First-principles data

When Co2PaO4 (Imma, no. 74) is calculated with r2SCAN+U, the net spin magnetisation including spin-orbit coupling is 5.00 μB per formula unit. When PmSCl (P21/c, no. 14) is calculated with r2SCAN+rVV10, the occupation n_5d per Pm atom is 1.7, the occupation n_3p per S atom is 4.7, the centre of gravity of the occupied S 3p states with respect to the top of the valence band is -1.46 eV, the occupation n_3p per Cl atom is 5.4 and the centre of gravity of the occupied Cl 3p states with respect to the top of the valence band is -3.04 eV.